First-principles data

Within HISS+SOC, the (110) surface of CdSiP2 [I-42d] (18.0 Å film) is found to have a calculated VBM–CBM gap of 2.08 eV. Experiment gives bulk CdSiP2 (chalcopyrite, I-42d) a band gap of 2.1 eV (300 K).

The (11-20) face of Gd2Tl [#194] (d_slab = 5.4 Å) was studied in HSE, where its calculated VBM–CBM gap equals 0.00 eV.

Within HSE, the (010) face of CoCu3 [#12] (d_slab = 4.9 Å) is found to have a calculated VBM–CBM gap of 0.00 eV.

The (001) face of Au5Ag6Ga [#71] (d_slab = 11.9 Å) was studied in r²SCAN+SOC, where its calculated VBM–CBM gap equals 0.00 eV.

Pt2CoPdNi4Si4 [I4mm] was studied in vdW-DF2, where its calculated VBM–CBM gap equals 0.00 eV.

The (010) face of CoPt3Ni2 [#65] (d_slab = 11.4 Å) was studied in r²SCAN, where its calculated VBM–CBM gap equals 0.00 eV.

Within HSE, the (100) surface of CsRbPdSe2 [Imm2] (15.3 Å film) is found to have a calculated VBM–CBM gap of 0.42 eV.

Within r²SCAN, CsRbLi2Mo2O8 [#143] is found to have a calculated VBM–CBM gap of 4.97 eV.

The (110) face of MoRu2Ni2 [#107] (d_slab = 5.5 Å) was studied in GGA-PBEsol, where its calculated VBM–CBM gap equals 0.00 eV.

The (001) face of Ni5Cu4 [#139] (d_slab = 5.2 Å) was studied in GGA-PBEsol, where its calculated VBM–CBM gap equals 0.00 eV.

The (100) face of Ti3TaW4 [#35] (d_slab = 7.9 Å) was studied in r²SCAN+D3(BJ), where its calculated VBM–CBM gap equals 0.00 eV.

The (001) face of LaRhSi2 [#63] (d_slab = 4.2 Å) was studied in SOGGA, where its calculated VBM–CBM gap equals 0.00 eV. As measured, bulk LaRhSi2 (oC16 (CeNiSi2 type), Cmcm) has a band gap of 0 eV (a metal, no gap).